When LiB2C2 [Pnnm] is calculated with r²SCAN, the V/N is 9 Å³ per atom.

When AsMn3Sb2 [No. 194] is calculated with r²SCAN, the V/N is 20 Å³ per atom.